rev-vdW-DF2//r²SCAN+rVV10 gives the reaction Si3H8(g) + H* → Si2H5* + SiH4(g) (exchange with a surface group; the molecule's Si atom gives one of its own H atoms to the leaving group, and takes the surface's) at a surface Si atom that is rebonded to a step on H-covered Si(001)-2×1 with rebonded SB steps (4.73 nm² slab cell) (remark: not checked against measurements) a precursor-state adsorption energy before reaction (negative = bound) of -0.46 eV, a reaction energy with both reactants and products at infinite separation of -0.43 eV, a product-complex energy relative to the separated reactants (products adsorbed, not yet desorbed) of -0.68 eV and a desorption energy of the gaseous product of 0.25 eV.
HSE06-D3(BJ)//r²SCAN+rVV10 predicts that the ligand transfer F* + HI → I* + HF, which hands I to a top Hf atom (originally bonded to 5 F and 1 O) on amorphous HfO2 surface with an F coverage of 6.7 nm⁻² (lateral cell area of 1.19 nm²) (remark: not checked against measurements; one patch of a glass that a learned potential made; the surface is metastable, as it has a lower form) has an adsorption energy of the unreacted molecule (negative = exothermic) of -0.72 eV and an energy of the separated products relative to the separated reactants of -0.02 eV.
rev-vdW-DF2//r²SCAN+rVV10 gives the reaction O-H* + SiMe3(NMe2) → O-SiMe3* + HNMe2 (first ligand exchange) on hydroxylated monoclinic ZrO2(001) with 7.5×10¹⁴ cm⁻² bridging OH groups (1.07 nm² slab cell) (remark: not checked against measurements) a precursor-state adsorption energy before reaction (negative = bound) of -0.85 eV, a reaction energy with both reactants and products at infinite separation of -0.94 eV, a product-complex energy relative to the separated reactants (products adsorbed, not yet desorbed) of -1.31 eV and a desorption energy of the gaseous product of 0.37 eV.
rev-vdW-DF2//r²SCAN+rVV10 gives the reaction BH3(g) → BH2* + H* (dissociative adsorption) at the two atoms of one dimer (bare Si and bare Si) on clean Si(001)-(2×1) with one Ge substituted at the closest like top-layer site that is not bonded to the reaction site (2.36 nm² slab cell) (remark: not checked against measurements) a precursor-state adsorption energy before reaction (negative = bound) of -1.95 eV and an energy of reaction, from isolated reactants to product of -1.90 eV.
rev-vdW-DF2//r²SCAN+rVV10 gives the etch step (*O)2SiF2 + H2O(g) → (*O)SiF2(OH) + *OH (H2O breaking the Si-O back bond; once the site has reacted with 1 HF) on a-SiO2 with 4.1 OH/nm² (starting geometry around one Si atom: Si-F bonds of 1.57 and 1.57 Å, Si-O bonds of 1.61 and 1.61 Å, in a cell of 1.45 nm²) (remark: not checked against measurements; one patch of a glass that a learned potential made; one site of one small amorphous model; the surface is metastable, as it has a lower form) an adsorption energy of the unreacted molecule (negative = exothermic) of -0.75 eV, a reaction energy referenced to the separated reactants of -0.36 eV and an E_rxn at the lowest-energy site found, separated reactants → product of -0.58 eV.
HSE06-D3(BJ)//r²SCAN+rVV10 predicts that the reaction CBr4(g) → CBr3* + Br* (dissociative adsorption; CBr3 goes to the As atom and Br to the Ga atom) at a threefold atom at the trench's edge and the dimer atom that it bears (bare Ga and bare As) on clean β2(2×4)-reconstructed GaAs(001) (2.55 nm² slab cell) (remark: not checked against measurements) has a precursor-state adsorption energy before reaction (negative = bound) of -0.95 eV and an energy of reaction, from isolated reactants to product of -2.86 eV.
rev-vdW-DF2//r²SCAN+rVV10 gives the reaction GeH4(g) → GeH3* + H* (dissociative adsorption; GeH3 goes to the Sn atom and H to the Ge atom) at neighbouring atoms of two dimers in one row (bare Ge and bare Sn) on clean Ge(001)-2×1 (2.56 nm² cell) (remark: not checked against measurements) a precursor-state adsorption energy before reaction (negative = bound) of -0.30 eV and an energy of reaction, from isolated reactants to product of -0.82 eV.
HSE06-D3(BJ)//r²SCAN+rVV10 predicts that the reaction O-H* + SnMe4 → O-SnMe3* + CH4 (first ligand exchange) on a-InGaZnO4 (6.9 OH/nm²) (periodic cell with a 1.16 nm² cross section) (remark: not checked against measurements; one patch of a glass that a learned potential made) has an energy of adsorption of the unreacted species (exothermic taken as negative) of -0.79 eV, an E_rxn (non-interacting reactants to non-interacting products) of -1.38 eV, a reaction energy ΔE from non-interacting reactants to adsorbed products, desorption not included of -1.39 eV and a desorption energy of the gas-phase product of 0.00 eV.
rev-vdW-DF2//r²SCAN+rVV10 predicts that the reaction AlCl3 → AlCl2* + Cl* (dissociative adsorption) on clean (0001) facet of α-phase Al2O3 (1.37 nm² slab cell) (remark: not checked against measurements) has a precursor-state adsorption energy before reaction (negative = bound) of -5.29 eV.
ωB97M-V//r²SCAN+rVV10 predicts that the ligand transfer F* + BCl3 → Cl* + BFCl2, which hands Cl to a top Ga atom (originally bonded to 3 F and 2 O; already with 1 Cl in place of as many F) on fluorinated β-Ga2O3(010), with 11.6 F per nm² (1.37 nm² cell) (remark: not checked against measurements; the surface is metastable, as it has a lower form) has an adsorption energy of the unreacted molecule (negative = exothermic) of -1.30 eV.
ωB97M-V//r²SCAN+rVV10 predicts that the reaction NH3(g) + CH3* → NH2* + CH4(g) (exchange with a surface group; the molecule's H atom bonds to the surface group's C atom, and the rest of the molecule stays on the surface) at a surface Ga atom on otherwise H-terminated GaN(0001) with one In atom substituted at the nearest equivalent top-layer site not bonded to the reaction site (H-covered to 0.75 monolayer, next to an H-covered Ga, 1.05 nm² periodic surface cell) (remark: not checked against measurements) has a precursor-state adsorption energy before reaction (negative = bound) of -1.96 eV, a reaction energy with both reactants and products at infinite separation of -0.73 eV and a product-complex energy relative to the separated reactants (products adsorbed, not yet desorbed) of -0.67 eV.
r²SCAN+rVV10 predicts that the etch step (*Ge)GeF3 + HF(g) → *GeH + GeF4(g) (HF breaking the last Ge-Ge back bond; once the site has reacted with 2 HF) on H-terminated Ge(111) (one H per surface Ge atom) (periodic slab with a lateral area of 1.25 nm²) (remark: not checked against measurements) has an adsorption energy of the pre-reaction complex (negative if exothermic) of -0.41 eV and an E(separated products) − E(separated reactants) at the best site found of 0.21 eV.
RPBE//r²SCAN+rVV10 predicts that the ligand transfer F* + SiCl4 → Cl* + SiFCl3, which hands Cl to a top Y atom (originally bonded to 8 F) on YF3(010) (1.66 nm² cell) (remark: not checked against measurements) has an adsorption energy of the unreacted molecule (negative = exothermic) of 0.39 eV, an energy of the separated products relative to the separated reactants of -0.16 eV, a final-state energy before desorption, relative to the separated reactants of 0.33 eV and a product desorption energy of -0.48 eV.
HSE06-D3(BJ)//r²SCAN+rVV10 predicts that the reaction N-H* + SiH2I2 → N-SiH2I* + HI (first ligand exchange) on β-Si3N4(0001) surface with 6.0 NH2/nm² and 6.0 NH/nm² (1.50 nm² slab cell) (remark: not checked against measurements) has a precursor-state adsorption energy before reaction (negative = bound) of -0.90 eV, a reaction energy with both reactants and products at infinite separation of -0.28 eV, a product-complex energy relative to the separated reactants (products adsorbed, not yet desorbed) of -1.29 eV and a desorption energy of the gaseous product of 1.01 eV.
HSE06-D3(BJ)//r²SCAN+rVV10 with a ωB97M-V cluster correction gives the reaction Si2H6(g) → SiH3* + SiH3* (dissociative adsorption) at the two atoms of one dimer (bare Si and bare Si) on H-terminated Si0.25Ge0.75(001)-(2×1) apart from the reaction site (2.51 nm² slab cell) (remark: not checked against measurements; one random arrangement of the alloy) a precursor-state adsorption energy before reaction (negative = bound) of -0.56 eV and an energy of reaction, from isolated reactants to product of -2.75 eV.
RPBE//r²SCAN+rVV10 gives the reaction SiH3CH3(g) → SiH2CH3* + H* (dissociative adsorption) at the two atoms of one dimer (bare Si and bare Si) on clean, fully strained Si0.75Ge0.25(001)-2×1, lattice-matched in plane to Si (strain −1.0%) (2.36 nm² slab cell) (remark: not checked against measurements; one random arrangement of the alloy) a precursor-state adsorption energy before reaction (negative = bound) of 0.07 eV and an energy of reaction, from isolated reactants to product of -1.57 eV.
r²SCAN+rVV10 gives the reaction MoO2Cl2 → MoOCl2* + O* (dissociative adsorption) on Ru(0001) clean surface (1.01 nm² slab cell) (remark: not checked against measurements) a precursor-state adsorption energy before reaction (negative = bound) of -3.69 eV and an energy of reaction from isolated reactants to product, at the best site identified of -3.50 eV.
RPBE//r²SCAN+rVV10 gives the reaction Ge2H6(g) → GeH3* + GeH3* (dissociative adsorption) at the two atoms of one dimer (bare Si and bare Si) on hydrogen-covered Si(001)-(2×1) surface, apart from the reaction site, with one tin atom directly underneath that site (2.36 nm² slab cell) (remark: not checked against measurements) a precursor-state adsorption energy before reaction (negative = bound) of 0.20 eV and an energy of reaction, from isolated reactants to product of -1.79 eV.
r²SCAN+rVV10 predicts that the reaction PH3(g) → PH2* + H* (dissociative adsorption; PH2 goes to the Ga atom and H to the P atom) at the two atoms of one dimer (bare Ga and bare P) on clean GaP(001)-(2×4) with surface heterodimers (2.36 nm² slab cell) (remark: not checked against measurements) has a precursor-state adsorption energy before reaction (negative = bound) of -0.72 eV and an energy of reaction, from isolated reactants to product of -0.96 eV.
r²SCAN+rVV10 predicts that the reaction SiCl4(g) → SiCl3* + Cl* (dissociative adsorption; SiCl3 goes to the C atom and Cl to the Si atom) at two bonded surface atoms (bare Si and bare C) on otherwise hydrogen-covered 4H-SiC(11-20) (1.07 nm² slab cell) (remark: not checked against measurements) has a precursor-state adsorption energy before reaction (negative = bound) of -0.47 eV and an energy of reaction, from isolated reactants to product of -1.53 eV.
RPBE//r²SCAN+rVV10 gives the reaction AlMe2(OiPr) → AlMe(OiPr)* + Me* (dissociative adsorption) on Ir(111) clean surface (1.02 nm² slab cell) (remark: not checked against measurements) a precursor-state adsorption energy before reaction (negative = bound) of -0.63 eV, an energy of reaction, from isolated reactants to product of -0.53 eV and an energy of reaction from isolated reactants to product, at the best site identified of -0.92 eV.
rev-vdW-DF2//r²SCAN+rVV10 gives the reaction MoO2Cl2 → MoO2Cl* + Cl* (dissociative adsorption) on bare InP(110) (1.47 nm² cell) (remark: not checked against measurements) a precursor-state adsorption energy before reaction (negative = bound) of -1.34 eV and an energy of reaction, from isolated reactants to product of -1.72 eV.
RPBE//r²SCAN+rVV10 predicts that the ligand transfer F* + HBr → Br* + HF, which hands Br to a top Zn atom (originally bonded to 4 F and 1 O) on surface-fluorinated wurtzite ZnO(10-10), θ(F) = 11.9 nm⁻² (lateral cell area of 1.34 nm²) (remark: not checked against measurements; the surface is metastable, as it has a lower form) has an adsorption energy of the unreacted molecule (negative = exothermic) of 0.29 eV, an energy of the separated products relative to the separated reactants of -0.55 eV, a final-state energy before desorption, relative to the separated reactants of -0.32 eV and a product desorption energy of -0.23 eV.
rev-vdW-DF2//r²SCAN+rVV10 predicts that the ligand transfer F* + GeCl4 → Cl* + GeFCl3, which hands Cl to a top In atom (originally bonded to 6 F) on InF3(01-12) slab (lateral cell area of 1.17 nm²) (remark: not checked against measurements) has an adsorption energy of the unreacted molecule (negative = exothermic) of -0.33 eV, an energy of the separated products relative to the separated reactants of -0.23 eV, a final-state energy before desorption, relative to the separated reactants of -0.42 eV and a product desorption energy of 0.19 eV.